First-principles data

Within ωB97M-V/SMD//B3LYP-D4, the aqueous Si(OH)3-OSi(OH)3 + OH⁻ reaction (Si–O cleavage, SiO2 cluster model) (no further explicit waters, etchant at 1 mol/L, associative path) (remark: this method missed its lab check; with so few waters the separated reactants lie too high, so the etchant seems too reactive) is found to have a gas-phase electronic term ΔE‡_gas of the Gibbs energy of activation at 25 °C of 39.8 kJ/mol, an implicit solvation term in ΔG‡ (25 °C) of 2.4 kJ/mol, a zero-point energy contribution to the Gibbs free energy of activation at 25 °C of -5.8 kJ/mol, a thermal enthalpy contribution to the Gibbs free energy of activation at 25 °C of -2.1 kJ/mol and an entropic component of the activation free energy (−TΔS, 25 °C) of 4.3 kJ/mol.

Within LAK on r2SCAN geometries, a Zn atom (neighbours O at 2.03, 2.04, 2.11, 2.20 and 2.35 Å; H at 1.77 Å; nearest metal Zn at 2.84 Å; 1.77 Å from the defect) at an O vacancy holding one H (charge 0; as H on metal; the missing O was bonded to 1 In, 2 Ga and 1 Zn; nearest metals In at 1.8 Å, Ga at 2.0 Å, Zn at 2.2 Å, Ga at 2.5 Å and Ga at 3.5 Å) in a-InGaZnO (In:Ga:Zn = 3:2:1) (remark: not checked against measurements; a learned potential made the glass; it may ionize in a larger cell; the isotropic part lacks core polarization; this form is never the stable one in HSE06) is found to have a ⁶⁷Zn isotropic hyperfine parameter A_iso of 78.7 MHz, a ⁶⁷Zn hyperfine coupling A_xx (smallest-magnitude principal value) of 72.0 MHz, an intermediate-magnitude principal component of the zinc-67 hyperfine interaction of 73.5 MHz and a ⁶⁷Zn hyperfine principal value (largest in magnitude) of 90.8 MHz.

gaseous GeHF (name: fluorogermylene) was studied in ωB97X-D3(BJ), where its ω_harm (mode 1 of 3, numbered by increasing wavenumber) equals 670 cm^-1, its ω_harm (mode 2 of 3, numbered by increasing wavenumber) equals 780 cm^-1 and its ω_harm (mode 3 of 3, numbered by increasing wavenumber) equals 1921 cm^-1.

In substituting for Zn at an intrinsic stacking fault (ISF) on (111) in ZnSe (zinc monoselenide) (F-43m, #216) (in the q = +1 charge state) was studied in r2SCAN, where its Bader charge on In at the site closest to the fault plane equals 1.17 e, its distance between indium and its closest atom, for In on the site nearest the fault plane equals 2.591 angstrom, its Q_Bader(In), far from the fault equals 1.16 e and its In nearest-neighbour distance far from the fault plane equals 2.589 angstrom.

the wet-etch step in which aqueous OH⁻ and N(CH3)4⁺ together break the Si-Ge bond of the SiGe model Si(GeH3)(OH)2-GeH3 (explicit solvation by 3 extra waters, 1 molar etchant in preassociated form, associative channel) was studied in LC-ωPBE-D3(BJ)/SMD//B3LYP-D4 (remark: this method missed its lab check), where its relative Gibbs energy of the pre-reactive complex (25 °C, separated reactants as zero) equals -17.1 kJ/mol, its free energy of the Si–O bond-forming transition state TS1 relative to the isolated reactants at 25 °C equals 37.4 kJ/mol, its G_rel of the 1st intermediate (adduct, T = 25 °C, referenced to separated reactants) equals -0.2 kJ/mol, its Gibbs free energy of TS2 (Si–Ge bond cleavage) relative to the separated reactants at 25 °C equals 9.8 kJ/mol, its free energy of intermediate 2, with the bond cleaved and a new group on the centre, relative to the isolated reactants at 25 °C equals -30.3 kJ/mol and its ΔG(separated reactants → H-transfer TS3) at 25 °C equals -24.3 kJ/mol.

InRhLu (Pnma, #62) (after r2SCAN structural relaxation, unit cell with b < a < c) was studied in PBEsol + Boltzmann transport with a constant mean free path (remark: the same calculation in r2SCAN missed its lab check; so anisotropic that a polycrystal's value can lie far from the mean), where its low-field ordinary Hall constant at 295 K for a field applied along the a direction (positive if hole-like) equals 4.22 ×10⁻¹⁰ m³/C, its ordinary Hall coefficient R_0 at 295 K in a weak field parallel to b (negative for electron-like carriers) equals 2.56 ×10⁻¹⁰ m³/C, its ordinary Hall resistivity per unit field ρ_H/B at 295 K for weak B along c (negative for electron-like conduction) equals 2.39 ×10⁻¹⁰ m³/C and its direction-averaged ordinary low-field Hall coefficient R_H at 295 K (negative for electrons) equals 3.06 ×10⁻¹⁰ m³/C.

Within ωB97M-V//ωB97X-D3(BJ), gaseous Ir(hfac)⁻ (anion of: (hexafluoroacetylacetonato)iridium) (remark: spin-contaminated) is found to have a multiplicity of the most stable spin state of 2.

One Kr atom in carbon-bridged OSG (SiCOH) with bridging CH2:O = 1:3 (model Si32C16O48H32) (solute at rest in its lowest-energy site in one amorphous cell, centred 3.05 Å from the nearest atom of the solute-free host, minimum solute–host separation r(Kr–H) = 3.11 Å) was studied in r2SCAN+rVV10 (remark: the glass is a bond-switching model), where its highest harmonic normal-mode frequency of the gas species with the glass network fixed equals 40 cm^-1, its harmonic vibrational frequency of the guest's 2nd highest mode with the glass atoms frozen equals 20 cm^-1 and its harmonic wavenumber ν̃ of the 3rd highest guest mode in a rigid glass matrix equals 10 cm^-1.

Within r2SCAN+rVV10, imidazole adsorbed on bare β-Mo2N(001) (associative (non-dissociative) adsorption at 0.69 nm⁻²) (remark: the surface is metastable, as it has a lower form) is found to have a distortion energy of the surface on adsorption of 0.60 eV, an adsorbate deformation energy of 1.97 eV, an interaction energy between the deformed adsorbate and the deformed surface of -4.84 eV and an adsorption energy contribution from nonlocal vdW correlation of -0.54 eV.

Interstitial Fe in C (Fd-3m) (charge -2, no free-carrier scattering, 1e20 defects/cm³) was studied in PBEsol (partly with r2SCAN force constants) + T-matrix and Boltzmann transport (remark: the same calculation in r2SCAN missed its lab check on dopants that give free carriers; from a small supercell, whose images affect the defect strongly), where its LTC at 300 K with a 20 nm boundary MFP equals 53.4 W m⁻¹ K⁻¹, its LTC at 300 K with a 100 nm boundary MFP equals 113 W m⁻¹ K⁻¹ and its LTC at 300 K with a 1000 nm boundary MFP equals 185 W m⁻¹ K⁻¹.

W2B (tungsten hemiboride) (I4/mcm, #140) (r2SCAN lattice parameters and atomic positions) was studied in LAK (remark: the lattice has imaginary phonons at 295 K in one or more functionals), where its Sharvin conductance per unit area through the (001) plane equals 0.916 ×10¹⁵ S/m², its Sharvin conductance per unit area through the (100) plane equals 0.797 ×10¹⁵ S/m², its Sharvin conductance per unit area through the (110) plane equals 0.852 ×10¹⁵ S/m², its Sharvin conductance per unit area through the (101) plane equals 0.880 ×10¹⁵ S/m² and its Sharvin conductance per unit area through the (111) plane equals 0.870 ×10¹⁵ S/m².

A C atom (bonded to 3 H and N; one of 2 alike) of intact adsorbed HNMe2 on bare Mo(110) slab (surface coverage 0.89 nm⁻²) was studied in RPBE ΔSCF on r2SCAN+rVV10 geometries (remark: its lab check passed, but had no case like this), where its carbon 1s electron binding energy below the Fermi level after calibration against a single experimental peak equals 285.84 eV.

Within rev-vdW-DF2, the reaction SiH2Cl* → SiH2* + Cl* on Ni(111) (remark: this method missed its lab check) is found to have an E_TS − E_IS, with the adsorbed reactant as initial state of 0.26 eV.

Within r2SCAN+rVV10, a free-standing (011) film of 7 cation layers cut from antipolar orthorhombic (Pbca) HfO2 (indexed on a 10.0 × 5.2 × 5.0 Å cell, bare) (remark: not checked against measurements) is found to have an average cation Bader charge in cation layer 1 from the surface (averaged over both surfaces) of 2.57 e, an average cation Bader charge in cation layer 2 from the surface (averaged over both surfaces) of 2.64 e, an average cation Bader charge in cation layer 3 from the surface (averaged over both surfaces) of 2.66 e and an average cation Bader charge in cation layer 4 from the surface (averaged over both surfaces) of 2.66 e.

Within transition-state theory on rev-vdW-DF2//r2SCAN+rVV10, the reaction Ru(EtCp)2 → C14H17Ru* + H* (by C-H scission, and then H2O leaves to the gas; Ru(EtCp)2 = bis(ethylcyclopentadienyl)ruthenium) at a full inhibitor layer of acetic acid (bound by AcOH + OH* → C2H3O2* + H2O; 5.7 per nm²), less one molecule per cell, on wurtzite CoO(0001) with 5.7 bridging OH per nm² (a model of native cobalt oxide) (lateral cell area 1.40 nm², under 10 Pa of gas) (remark: not checked against measurements; this method nearly closes the oxide's gap; with estimated vibrations) is found to have an Arrhenius E_a of the reaction from the adsorbed state at 250 °C of 1.52 eV, a log10[k(250 °C)/s⁻¹] for the adsorbed precursor state reacting of -2.0, a log10 of the reverse rate constant in s⁻¹ at 250 °C of 12.1, an E_a,des of the gaseous product at 250 °C (Arrhenius) of 1.03 eV, a log10(k_des/s⁻¹) of the gaseous product at 250 °C of 7.3 and a log10 of the reaction probability at 250 °C of -19.9.

Within LDA, oxygen-deficient Al-doped rutile TiO2 (2 Ti-site Al and 1 O vacancy in 8 f.u.) (-2% biaxially strained (101) film, most stable arrangement identified, space group P1, axes as in ideal rutile, single-domain state at constant strain and 0 K) (remark: the same calculation in r2SCAN+rVV10 missed its lab check; undoped rutile TiO2 comes out much too soft) is found to have a lowest principal static k-value of 26.8, an intermediate principal value of the static permittivity tensor of 39.0 and a largest eigenvalue of the static dielectric tensor of 60.8.